Simulation summary

Calculations on atomic iodine bound to Ru(0001) in the presence of 2.5 preadsorbed acac ligands per nm² (1.59 nm² cell, acac: acetylacetonate) with rev-vdW-DF2 (remark: this method missed its lab check on clean surfaces; the clean surface's cell may differ in width) yield a weakening of adsorption relative to the clean surface (positive if weaker) of 0.30 eV.
Calculations on CH₃OH* on (CH₃)₃CN-precovered Mo(110), 2.9 (CH₃)₃CN nm⁻² (1.75 nm² cell) with RPBE//rev-vdW-DF2 (remark: the same calculation in rev-vdW-DF2 missed its lab check on clean surfaces; the clean surface's cell may differ in width) yield a weakening of adsorption relative to the clean surface (positive if weaker) of 0.75 eV.
Calculations on SiH₃CH₃* on Si-terminated C54-TiSi₂(111) precovered by F* at 15.4 nm⁻² (1.36 nm² cell) with optB88-vdW//rev-vdW-DF2 (remark: the same calculation in rev-vdW-DF2 missed its lab check on clean surfaces; the surface itself rearranges; the layer rearranges into a lower form than its reference; the layer has a lower arrangement that the search missed; may include a further rebuilding of the surface; it binds differently on the clean surface) yield a weakening of adsorption relative to the clean surface (positive if weaker) of 0.05 eV.
Calculations on CHOH adsorbed on Ir(211) precovered with 1.6 (EtCp) per nm² (1.82 nm² cell) with optB88-vdW//rev-vdW-DF2 (remark: the same calculation in rev-vdW-DF2 missed its lab check on clean surfaces; the clean surface's cell may differ in width) yield a weakening of adsorption relative to the clean surface (positive if weaker) of -0.05 eV.
Calculations on H₂ on Co/Si-terminated CoSi(100) with 13.7 preadsorbed Si atoms per nm² (1.17 nm² cell) with rev-vdW-DF2 (remark: this method missed its lab check on clean surfaces; it binds differently on the clean surface) yield a weakening of adsorption relative to the clean surface (positive if weaker) of 0.59 eV.
Calculations on ScCp2Cl adsorbed on Al/Sc-terminated Al3Sc(111) precovered with 15.3 Al per nm² (2.03 nm² cell) with r2SCAN+rVV10//rev-vdW-DF2 (remark: the same calculation in rev-vdW-DF2 missed its lab check on clean surfaces; the surface itself rearranges; the layer rearranges into a higher form than its reference, and a lower one may exist; it binds differently on the clean surface) yield a weakening of adsorption relative to the clean surface (positive if weaker) of -0.16 eV.
Calculations on SiHI₂ on Ni/Si-terminated NiSi(111) with 6.9 preadsorbed Cl atoms/nm² (1.16 nm² cell) with r2SCAN+rVV10//rev-vdW-DF2 (remark: the same calculation in rev-vdW-DF2 missed its lab check on clean surfaces; an adsorbed state may be short-lived) yield a weakening of adsorption relative to the clean surface (positive if weaker) of 1.21 eV.
With rev-vdW-DF2, we obtain for SiH₂Cl₂ adsorbed on a MnP-type RhSi(011) slab (axes b < a < c), Si-terminated and precovered with 8.8 Cl per nm² (1.58 nm² cell) (remark: this method missed its lab check on clean surfaces; an adsorbed state may be short-lived) a weakening of adsorption relative to the clean surface (positive if weaker) of 0.15 eV.
Calculations on adsorbed MoOCl₂ on the Si-terminated (110) surface of Mo₃Si at a preadsorbed Si coverage of 17.7 atoms nm⁻² (1.35 nm² cell) with optB88-vdW//rev-vdW-DF2 (remark: the same calculation in rev-vdW-DF2 missed its lab check on clean surfaces; an adsorbed state may be short-lived; the search may have missed a lower arrangement of the layer) yield a weakening of adsorption relative to the clean surface (positive if weaker) of 0.38 eV.
With rev-vdW-DF2, we obtain for Si₃H₈ adsorbed on Si-terminated CoSi₂(111) precovered with 1.3 iPr-amd per nm² (1.49 nm² cell, iPr-amd: N,N'-diisopropylacetamidinate) (remark: this method missed its lab check on clean surfaces; the clean surface's cell may differ in width) a weakening of adsorption relative to the clean surface (positive if weaker) of 0.12 eV.
With rev-vdW-DF2, we obtain for AlCl₃ on EtCp-precovered (3.0 nm⁻²) Al/Ni-terminated NiAl(110) (1.64 nm² cell) (remark: this method missed its lab check on clean surfaces; the clean surface's cell may differ in width; it binds differently on the clean surface) a weakening of adsorption relative to the clean surface (positive if weaker) of 0.26 eV.
Calculations on SiHCl₃ adsorbed on the CH₃-precovered Si-terminated NbSi₂(10-12) surface (7.8 CH₃/nm²) (1.53 nm² cell) with optB88-vdW//rev-vdW-DF2 (remark: the same calculation in rev-vdW-DF2 missed its lab check on clean surfaces; the surface itself rearranges; an adsorbed state may be short-lived; may include a further rebuilding of the surface) yield a weakening of adsorption relative to the clean surface (positive if weaker) of -0.01 eV.
Calculations on WOCl₄ adsorbed on (112)-oriented, Si-terminated tetragonal WSi₂ after prior adsorption of 6.4 Cl atoms/nm² (1.24 nm² cell) with RPBE//rev-vdW-DF2 (remark: the same calculation in rev-vdW-DF2 missed its lab check on clean surfaces; the surface itself rearranges; an adsorbed state may be short-lived; the layer has a lower arrangement that the search missed; may include a further rebuilding of the surface; the clean surface was searched harder than the layer; it binds differently on the clean surface) yield a weakening of adsorption relative to the clean surface (positive if weaker) of 1.53 eV.
Calculations on atomic Cl adsorbed on Si-terminated tetragonal MoSi2(112) precovered with 3.6 (Cp) per nm² (1.65 nm² cell) with optB88-vdW//rev-vdW-DF2 (remark: the same calculation in rev-vdW-DF2 missed its lab check on clean surfaces; the search may have missed a lower arrangement of the layer; the clean surface's cell may differ in width) yield a weakening of adsorption relative to the clean surface (positive if weaker) of 0.32 eV.
With rev-vdW-DF2, we obtain for (CH3)3CNH2 adsorbed on Rh(111) precovered with 1.3 hfac per nm² (1.57 nm² cell, hfac: hexafluoroacetylacetonate) (remark: this method missed its lab check on clean surfaces; the clean surface's cell may differ in width) a weakening of adsorption relative to the clean surface (positive if weaker) of -0.42 eV.
With r2SCAN+rVV10//rev-vdW-DF2, we obtain for adsorbed SiHI₂ on the Si-terminated (10-12) surface of TaSi₂ at a preadsorbed Si coverage of 11.8 atoms nm⁻² (1.53 nm² cell) (remark: the same calculation in rev-vdW-DF2 missed its lab check on clean surfaces; an adsorbed state may be short-lived) a weakening of adsorption relative to the clean surface (positive if weaker) of -0.10 eV.